Simulation summary

[an optimally tuned hybrid (PBE-based, with a spin-orbit correction)] tetragonal BeCu2S4Sn in I-4, no. 82: computed lowest direct band gap minus fundamental band gap from the optimally tuned hybrid = 0.00 eV
[an optimally tuned hybrid (PBE-based, with a spin-orbit correction)] monoclinic CuP3Si2 in Cc, no. 9: computed lowest direct band gap minus fundamental band gap from the optimally tuned hybrid = 0.00 eV
[an optimally tuned hybrid (PBE-based, with a spin-orbit correction)] monoclinic CdLi2S2SiTe2 in C2, no. 5: computed lowest direct band gap minus fundamental band gap from the optimally tuned hybrid = 0.00 eV
[an optimally tuned hybrid (PBE-based, with a spin-orbit correction)] hexagonal As3O12Pb4Rb in P63, no. 173: computed lowest direct band gap minus fundamental band gap from the optimally tuned hybrid = 0.10 eV
[an optimally tuned hybrid (PBE-based, with a spin-orbit correction)] tetragonal BeGa2N4Si in I-4, no. 82: computed lowest direct band gap minus fundamental band gap from the optimally tuned hybrid = 0.00 eV
[an optimally tuned hybrid (PBE-based, with a spin-orbit correction)] monoclinic Ag2GaInSe2Te2 in C2, no. 5: computed lowest direct band gap minus fundamental band gap from the optimally tuned hybrid = 0.00 eV
[an optimally tuned hybrid (PBE-based, with a spin-orbit correction)] smirnite (Bi2O5Te): computed lowest direct band gap minus fundamental band gap from the optimally tuned hybrid = 0.00 eV
[an optimally tuned hybrid (PBE-based, with a spin-orbit correction)] triclinic Li3Cu(SO4)2·2H2O in P1, no. 1: computed lowest direct band gap minus fundamental band gap from the optimally tuned hybrid = 0.06 eV
[an optimally tuned hybrid (PBE-based, with a spin-orbit correction)] spinel In2MgS4: computed lowest direct band gap minus fundamental band gap from the optimally tuned hybrid = 0.00 eV
[an optimally tuned hybrid (PBE-based, with a spin-orbit correction)] InAsO4 in Cmcm: computed lowest direct band gap minus fundamental band gap from the optimally tuned hybrid = 0.17 eV
[an optimally tuned hybrid (PBE-based, with a spin-orbit correction)] monoclinic GeO8Pt3 in C2/m, no. 12: computed lowest direct band gap minus fundamental band gap from the optimally tuned hybrid = 0.13 eV
[an optimally tuned hybrid (PBE-based, with a spin-orbit correction)] Sr2AlNbO6 in Fm-3m: computed lowest direct band gap minus fundamental band gap from the optimally tuned hybrid = 0.00 eV
[an optimally tuned hybrid (PBE-based, with a spin-orbit correction)] rhombohedral GeMg3Te in R-3m, no. 166: computed lowest direct band gap minus fundamental band gap from the optimally tuned hybrid = 0.72 eV
[an optimally tuned hybrid (PBE-based, with a spin-orbit correction)] delafossite AgAlO2 in R-3m, no. 166: computed lowest direct band gap minus fundamental band gap from the optimally tuned hybrid = 1.29 eV
[an optimally tuned hybrid (PBE-based, with a spin-orbit correction)] orthorhombic AlAsBeTe in Pca21, no. 29: computed lowest direct band gap minus fundamental band gap from the optimally tuned hybrid = 0.03 eV
[an optimally tuned hybrid (PBE-based, with a spin-orbit correction)] orthorhombic Ir8Li3Si8Ta5Ti3 in Pmm2, no. 25: computed lowest direct band gap minus fundamental band gap from the optimally tuned hybrid = 0.25 eV